Computed values

| formula | symmetry | case | method | remark | result |
|---|---|---|---|---|---|
| indium monophosphide | - | point defect Pd_In, with the pure elements as reservoirs | r²SCAN+rVV10 with HSE06 band edges | not checked against measurements | defect formation energy at mid-gap 2.16 eV; stable charge state q at midgap E_F 0.00 e |
| monoclinic Al7BN8 | Cm | point defect Y_Al, an ordered alloy, on the 4b site with 4 N neighbours at a mean 1.90 Å, in the growth that favours it most, with chemical potentials relative to the elements of -1.6 eV for Y and -0.94 eV for Al | r²SCAN with HSE06 band edges | the host itself is unstable; the chemical potentials are unsure; not converged with the cell's size; not checked against measurements | defect formation energy at mid-gap 2.11 eV |